Simulation summary

[r²SCAN] La5B2N6 in C2/m, No. 12, Vac_B⁰, B-rich: formation energy = 3.26 eV
[r²SCAN] CuV2O6 in P-1, neutral V vacancy, V-rich: formation energy = 11.49 eV
[r2SCAN+rVV10] Al2Cu2Te3Se in C2, No. 5, Vac_Se⁰, Se-rich: formation energy = 3.47 eV
[r²SCAN] Eu2HoTaO6 (europium holmium tantalum oxide) in P2_1/c, No. 14, Vac_O⁰, lattice site 4e, (x, y, z) = (0.17, 0.03, 0.26), at the O-rich chemical potential: formation energy = 6.89 eV
[r²SCAN] ZrTaN (zirconium tantalum nitride) in P4/nmm, No. 129, Vac_Zr⁰, Zr-rich: formation energy = 3.80 eV
[r²SCAN] B1 barium oxide, Vac_O⁰, O-rich: formation energy = 5.82 eV
[r²SCAN] YBiV2O8 (yttrium bismuth vanadium oxide) in I-4m2, No. 119, Va_V⁰, Wyckoff position 2b (0, 0, 0.5), in the V-rich limit: formation energy = 12.31 eV
[r²SCAN] Zr5NiSb3 (zirconium nickel antimonide) in P6_3/mcm, No. 193, Vac_Zr⁰, 4d (1/3, 2/3, z) with z = 0, Zr-rich chemical potentials: formation energy = 1.35 eV
[r²SCAN] zinc gallate spinel, Vac_Zn⁰, Zn-rich: formation energy = 7.44 eV
[r²SCAN] Ce2N2Se in P-3m1, No. 164, Vac_Ce⁰, Ce-rich: formation energy = 8.23 eV
[r²SCAN] scheelite-type lutetium orthovanadate, Va_V⁰, V-rich: formation energy = 13.42 eV
[r²SCAN] Ti3TaC4 in Cmmm, neutral Ta vacancy, Ta-rich: formation energy = 6.94 eV
[r²SCAN] arsenopyrite-type RuSbTe in P2_1/c, No. 14, Vac_Ru⁰, Ru-rich: formation energy = 2.75 eV
[r²SCAN] D019 YAl3 in P63/mmc, neutral Al vacancy, Al-rich: formation energy = 1.71 eV
[r2SCAN+rVV10] Tl3Pm2ErTe6 (thallium promethium erbium telluride) in C2/m, No. 12, Vac_Te⁰, 8j site at (0.23, 0.34, 0.72), Te-rich conditions: formation energy = 3.92 eV
[r²SCAN] Dy2Pd2Pb intermetallic in P4/mbm, No. 127, Vac_Dy⁰, Dy-rich: formation energy = 3.24 eV